DFT results

Within r2SCAN, diffusion of the interstitial Cl along the (11-22) twin boundary in WC-type TaN (remark: not checked against measurements; the defect's lowest form includes an antisite, and might come apart; some host atoms leave their sites in the lowest form) is found to have a segregation energy of the defect from the TaN lattice interior (negative = trapped at the boundary) of -9.22 eV.